Computed values

A Ga atom (bonded to 4 O; 3.36 Å from the defect) at an O vacancy (charge 0; the missing O was bonded to 2 In and 1 Ga; nearest metals In at 1.5 Å, Ga at 1.9 Å, Zn at 3.0 Å, In at 3.1 Å and Ga at 3.4 Å) in InGaZnO4 (amorphous, low density, 4.75 g/cm³) was studied in r2SCAN (remark: not checked against measurements; a learned potential made the glass; includes a lasting rearrangement of the glass; with the core hole its sign may differ), where its initial-state Ga 1s binding-energy shift (relative to its element's mean in the defect-free film) equals -0.31 eV and its initial-state Ga 1s binding-energy shift (relative to the same atom without the defect) equals -0.09 eV.